Simulation summary

When Sr2LaTaO6 (R-3) is calculated with r2SCAN meta-GGA, the mass density is 6.438 g/cm^3, the mean nearest-neighbor separation is 2.139 Å, the lattice parameter along the a axis is 6.066 Å, the c-axis length is 14.36 Å and the average nearest-neighbor distance around Sr (CN = 3) is 2.495 Å.

We ran DFT-LDA on MgLuAu<sub>2</sub>Zn<sub>2</sub> (P-3m1) and found that its ΔH<sub>f</sub> is -0.55 eV per atom.

When Sc<sub>6</sub>In<sub>3</sub>PN<sub>2</sub> (C2/m) is calculated with HSE06 hybrid DFT, the ΔH<sub>f</sub> is -1.19 eV per atom.

We ran HSE06 hybrid DFT on GeSiO<sub>3</sub> (R-3) and found that its lowest zone-center optical phonon frequency (negative if imaginary) is 155.3 cm⁻¹.